First-principles data

NaCa$_2$AsO (P4/mmm) by r2SCAN meta-GGA → calculated bandgap energy 1.30 eV
Al3NPAs (Imm2), -1% uniaxial strain along [010] by r2SCAN0 → calculated bandgap energy 2.01 eV
AlTe (R3m) by r2SCAN50 → calculated bandgap energy 3.42 eV
InAlPSb (R3m), on the lattice of InAlAsSb by HSE06 hybrid DFT → calculated bandgap energy 0.20 eV